Calculated properties

When In4Ga3P7 (R3m, no. 160) is calculated with GGA-PBEsol, the hole mass (harmonic mean over directions) is 0.159 m_e, the shear modulus (Hill average) is 38.20 GPa, the Young's modulus (Hill average) is 97.43 GPa, the elastic constant C11 is 127.8 GPa and the elastic constant C12 is 45.21 GPa.

When LiAlTe2 (I4/mcm) is calculated with LDA, the formation energy is -0.60 eV/atom.

We ran HSE on GaSiO3 (P-31m, no. 162) and found that its electron effective mass is 0.40 m_e.

When LaYGa2Al2 (P-3m1, no. 164) is calculated with HSE, the computed band gap is 0.00 eV.

When Cs4Sr4AsPBi2 (I4mm, no. 107) is calculated with DD-PBE0, the computed band gap is 1.73 eV.

When HfSnS3Se (Cm, no. 8) is calculated with r²SCAN+D3(BJ), the formation energy is -1.19 eV/atom.

We ran HSE on cobalt sulfarsenide (Pca21, no. 29) and found that its computed band gap is 1.78 eV. In the lab, it shows a band gap of 0.6 eV (cobaltite, 298 K).

We ran r²SCAN on In4P3Bi (P-43m, no. 215) and found that its density is 5.525 g/cm³, its mean distance to the nearest neighbour is 2.626 Å, its lattice constant a is 6.116 Å and its mean distance from the Bi site to its 4 nearest neighbours is 2.804 Å.